Simulation summary

With r2SCAN+rVV10, we obtain for Aem2 Bi2TeO5(100) on Fd-3m Ge(100) a shortest distance across of 1.93 Å and an interface dipole of -1.59 eV.
With r2SCAN+rVV10, we obtain for the V3Sn (110)/cubic cadmium sulfide (110) interface a shortest distance across of 2.29 Å and an interface dipole of -1.24 eV.
Calculations on the Cu6Sn5 (001)/tetragonal hafnium oxide (001) interface with r2SCAN+rVV10 yield a shortest distance across of 1.98 Å and an interface dipole of 0.373 eV.
Calculations on Fm-3m Ag(111) on R-3c RhF3(0001), fit 2 with r2SCAN+rVV10 yield a shortest distance across of 2.30 Å and an interface dipole of -2.70 eV.